Computed values

| formula | space group | system | functional | median mean free path Λ of thermal energy carriers [nm] | median vg of heat-carrying phonons [km/s] | median relaxation time τ of the heat carriers [ps] |
|---|---|---|---|---|---|---|
| Sr4Mn3O10 | Cmce | at 300 K | r²SCAN+U | 7.1 | 2.8 | 2.6 |
| Al3O3N | Pnma | at 600 K | DFT (r2SCAN) | 40 | 6.6 | 5.9 |
| La2W3O12 | C2/c | at 600 K | DFT (r2SCAN) | 6.7 | 1.9 | 3.2 |
| GaAuO₂ | R3̄m, no. 166 | temperature: 300 K | DFT (r2SCAN) | 62 | 2.7 | 24 |